First-principles data

## MoAl5 (R-3c)
DFT (r2SCAN) results
electrons per atom (filled shells, Mo 4d): 5.8
band centre from the Fermi level (filled shells, Mo 4d): -2.44 eV
electrons per atom (filled shells, Al 3p): 2.1
band centre from the Fermi level (filled shells, Al 3p): -4.60 eV

## FeRhAl2 (#139)
DFT (r2SCAN) results
interband ε2 (0.5 eV): 16
interband ε2 (0.75 eV): 24
interband ε2 (1 eV): 28
interband ε2 (1.25 eV): 30
interband ε2 (1.5 eV): 36
interband ε2 (2 eV): 21

## Rb2NaPaS4 (#10)
r²SCAN+rVV10 results
formation energy: -1.69 eV per atom

## Li4ZnSe3 (Cc)
DFT (r2SCAN) results
electron mass (at 3° from c): 0.21 m_e
electron mass (along b): 0.41 m_e
electron mass (at 3° from the normal to the bc plane): 0.54 m_e

## Sr4MoO6 (#15)
r²SCAN+U shifted to the HSE06 gap results
calculated onset above band gap: 0.02 eV
onset of direct absorption at 10 per μm: 3.67 eV
direct absorption at 589 nm: 1.2 per μm
efficiency of an ideal solar cell 0.5 μm thick by direct absorption: 13.6 %

## Ba3Ir2Ga4 (C2/m)
DFT (r2SCAN) results
nearest neighbours (Ir–Ga): 2.44 Å
nearest neighbours (Ba–Ir): 3.28 Å
nearest neighbours (Ba–Ga): 3.40 Å

## HfPd2Zn3 (#99)
DFT (r2SCAN) results
absorption of a small sphere in water (400 to 700 nm): 23 μm²/μm³
absorption of a small sphere in water (700 to 1350 nm): 4.6 μm²/μm³

## Ag2NiO3 (#164)
r²SCAN+U results
log moment slope with log volume: 0.59
hydrostatic bulk modulus: 158 GPa

## Mg2Ir4In2B (I4/mmm)
DFT (r2SCAN) results
colour CIELAB (L*): 76
colour CIELAB (a*): -2
colour CIELAB (b*): 10
colour CIELAB (C*): 10

## K3PmEr2Te6 (#12)
r²SCAN+rVV10 results
remark: 4f levels left out
energy above hull: 2 meV/atom
density: 5.39 g/cm³
formation energy with spin-orbit coupling: -1.633 eV/atom

## Ca3La2Ir3O14 (#12)
DFT (r2SCAN) results
elastic constant (C46): 8.2 GPa

## CeNp3S4 (Cmmm)
DFT (r2SCAN) results
volume: 22.9 Å³ per atom